Calculated properties

Task: estimate the DFT (LDA) result for Pb₃SeSn₂Te₄ [I4/mmm].
Answer: Voigt–Reuss–Hill shear modulus 30.02 GPa, Young's modulus E in the Hill approximation 75.07 GPa, elastic stiffness c11 88.70 GPa, elastic stiffness c12 54.99 GPa, elastic stiffness c13 6.31 GPa and elastic stiffness c33 138.3 GPa

Q: What does DFT-PBEsol give for Al₅Ti₂ [I4/mmm]?
A: The N(E) within ~0.4 eV of EF is 0.685 states/eV per atom.

Q: What does DFT-r2SCAN give for the AsIn₂N (110) surface [Pmc2₁] (16.9 Å thick layer)?
A: The average nearest-neighbour interatomic distance is 2.263 Å, the film thickness measured between the outermost atomic centers is 15.72 Å and the minimum distance between any two atoms is 2.035 Å.

Q: What does DFT-HSE06 give for the Pd₄RhY₅ (110) surface [P4/mmm] (4.9 Å thick layer) (remark: doubtful)?
A: The N(E) within ~0.2 eV of EF is 0.563 states/eV per atom.

Q: What does PBEsol+D3 give for a neutral P vacancy in In2Al2PSb3 [P-4m2] (32-atom cell, from the pure elements) (remark: doubtful: it includes the strain energy of another functional's geometry)?
A: The energy of formation is 2.3 eV.

Task: estimate the r2SCAN-L result for a neutral Hf vacancy defect (site 4 of 4) in CHf₈N₇ [P2/m] (32-atom cell, chemical potentials of the pure elements) (remark: doubtful: it includes the strain energy of another functional's geometry).
Answer: energy of formation 4.3 eV

Task: estimate the DFT-PBEsol result for the (110) surface of WNi2Cu [P4/mmm] (7.5 Å film).
Answer: work function φ 4.8 eV

Task: estimate the DFT-PBEsol result for a neutral C vacancy in Nb2WCN2 [P-6m2] (24-atom cell).
Answer: N(E) within ~0.4 eV of EF 0.388 states/eV per atom

Q: What does MACE-MPA-0 (machine-learned potential) give for a neutral Ge-on-Zr antisite (site 1 of 2) in La2Zr2GeO9 [C2/m] (28-atom cell, from the pure elements)?
A: The energy of formation is 4.8 eV.

Q: What does DFT-r2SCAN give for the GaGeLaPd₂ (100) surface [P4/nmm] (8.6 Å thick layer)?
A: The N(E) within ~0.2 eV of EF is 0.569 states/eV per atom.

Q: What does DFT (LDA) give for the Ir₄Ni₅ (100) surface [I4/mmm] (7.8 Å thick layer)?
A: The N(E) within ~0.2 eV of EF is 1.897 states/eV per atom, the spin polarization ratio near the Fermi energy is -20.21 % and the largest single-site spin moment (m_max) is 0.590 μ_B.

Task: estimate the PET-OMat-S (machine-learned potential) result for a Hf atom occupying a Zr lattice site in CoFeZr₄ [I422] (1 out of 16).
Answer: substitutional energy -0.1 eV